compound, case, theory, remark, Zr 3d5/2 chemical shift referenced to the substrate's own Zr 3d5/2 line [eV]
bare m-ZrO₂(1̄11) surface, "surface Zr atom (bonded to 6 O, and to N of the adsorbate; 1.0 Å below the adsorbate-free surface's top heavy atom; one of 3 alike) beside intact adsorbed ZrCp(NMe2)3, surface coverage 0.75 nm⁻²", PBEsol ΔSCF on r2SCAN+rVV10 geometries, "its lab check passed, but had no case like this; less sure for a transition metal in a compound", -0.04